First-principles data

Crystal; Symmetry; Case; Functional; Remark; Result; measured
orthorhombic LiPbAlBi2; Pmmm, No. 47; -; LDA; doubtful: the k-mesh, or the interpolation on it, may be too coarse; mean density of states in a window of roughly ±0.2 eV centred on EF 0.512 states/eV per atom; -
orthorhombic lead hafnate; Pbam, No. 55; ε_[010] = -0.5%, uniaxial; PBE; -; "longest Hf–neighbour distance in the first coordination sphere 2.170 Å; average lateral strain 0.157 %"; -
trigonal HfSi3C4; P3m1, No. 156; P = 20 GPa; HSE06@PBE; -; calculated band gap 1.78 eV; -
L12 Ni3Pt; Pm-3m, No. 221; -; r2SCAN; -; magnetization M 0.70 μ_B/atom; saturation moment per atom 0.415 μB (Cu3Au type, 0 K, ordered state)